compound & symmetry & experiment & theory & remark & result \\
\hline
triclinic C$_5$H$_4$O$_2$N$_4$ & P-1 & - & r2SCAN+rVV10 shifted to the HSE06 gap & - & static refractive index n(0) 1.80; ion-clamped dielectric constant 3.23; refractive index at a wavelength of 589 nm 1.84; birefringence Δn at long wavelengths 0.507; optical birefringence at 589 nm 0.562; reciprocal dispersive power 26 \\
orthorhombic GaLi$_3$Cs$_2$O$_4$ & Ibam & - & r2SCAN & - & electron DOS mass m$_{de}$ 0.46 m_0; effective density of states in the conduction band at 300 K 7.9e+18 cm^-3; E$_{CB2}$ − E$_{CB1}$ 0.22 eV; hole mass 6.1 m_0; valence band DOS mass 10 m_0; N$_V$ (300 K) 8.5e+20 cm^-3 \\
InGa3O6 & P-1 & - & r2SCAN & - & effective mass of electrons at an angle of 4° to the normal of the ab plane 0.25 m_0; electron mass 9° off the a-axis 0.25 m_0; conduction-band effective mass 15° off the ac-plane normal 0.26 m_0 \\
ferroelectric perovskite TiCdO$_3$ & Pna2$_1$ & - & r2SCAN & - & C$_{11}$ 289 GPa; C$_{12}$ 130 GPa; C$_{13}$ 113 GPa; C$_{22}$ 323 GPa; C$_{23}$ 117 GPa; C$_{33}$ 219 GPa \\
monoclinic In$_4$Ag$_2$Ca$_3$ & C2/m & - & r2SCAN & - & heat of formation -0.5 eV per atom \\
monoclinic C$_8$H$_{22}$I$_6$N$_2$Sn$_2$ & C2/c & - & r2SCAN+rVV10 & - & heat of formation -0.3 eV per atom \\
tetragonal FeVNb$_6$ & I4/mmm & - & r2SCAN & - & maximum spin moment within an atomic sphere 2.03 μB \\
triclinic C$_{12}$H$_{19}$BO$_3$ & P-1 & - & r2SCAN+rVV10 & - & V$_{zz}$(B) 3.05 ×10²¹ V/m²; asymmetry parameter η of the B EFG tensor 0.48; magnitude of e²qQ/h at the B site 2.99 MHz; highest nuclear quadrupole resonance frequency of boron 1.55 MHz \\
monoclinic Ni$_2$LaCa$_3$ & C2/m & - & r2SCAN+rVV10 & - & first-neighbor distance r(Ni–Ni) 2.37 Å; shortest La–Ni bond length 2.76 Å; shortest Ca–Ni bond length 2.91 Å \\
orthorhombic WPaRbO$_6$ & Imma & - & r2SCAN & - & electron DOS mass m$_{de}$ 1.8 m_0; effective density of states in the conduction band at 300 K 6.1e+19 cm^-3; E$_{CB2}$ − E$_{CB1}$ 0.06 eV; hole mass 4.8 m_0; valence band DOS mass 4.8 m_0; N$_V$ (300 K) 2.6e+20 cm^-3 \\
trigonal Ga$_3$Au$_4$Sb$_3$ & P3m1 & - & r2SCAN & metallic, and in good metals electrons carry most of the heat & B/G 7.52; P-wave velocity V$_P$ 3.13 km s⁻¹; sound velocity v$_T$ (shear mode) 1.05 km s⁻¹; Debye-averaged speed of sound 1.20 km s⁻¹; Debye temp. 127 K; minimum lattice thermal conductivity 0.37 W m⁻¹ K⁻¹ \\
hexagonal Hf$_3$N & P6$_3$22 & - & r2SCAN & - & intraband plasma frequency 2.03 eV; RMS Fermi velocity 3.51 ×10⁵ m/s; product of electrical resistivity ρ and carrier mean free path λ 43.4 ×10⁻¹⁶ Ω m²; smallest principal plasma frequency 1.44 eV; largest principal value of ω$_p$ 2.88 eV; resistivity–mean free path product along the best axis 22.2 ×10⁻¹⁶ Ω m² \\
cubic Cu$_4$MnHf & F-43m & - & r2SCAN & - & real part ε$_1$ of the complex permittivity for 633 nm light -5.0; imaginary permittivity ε″ at 633 nm 24 \\
monoclinic UCuCsS$_4$ & P2$_1$/m & - & r2SCAN+rVV10 & - & intraband plasma frequency 2.21 eV; RMS Fermi velocity 3.73 ×10⁵ m/s; product of electrical resistivity ρ and carrier mean free path λ 62.5 ×10⁻¹⁶ Ω m²; smallest principal plasma frequency 0.05 eV; largest principal value of ω$_p$ 3.80 eV; resistivity–mean free path product along the best axis 22.6 ×10⁻¹⁶ Ω m² \\
β-quartz BeF$_2$ & - & BeF2 (phase not stated): formation enthalpy = -1000 kJ/mol (298 K) & r2SCAN & - & heat of formation -3.5 eV per atom \\
orthorhombic GaMn$_2$ & Pnma & - & r2SCAN & - & density of states at the Fermi level 0.58 per eV per atom \\